Computed values

compound  space group  functional  remark  top zone-centre optical mode [cm-1]
PtHf₃S₈  P3̄m1, No. 164  PET-MAD-S 1.6+D3(BJ) (machine-learned potential)  without LO-TO splitting  338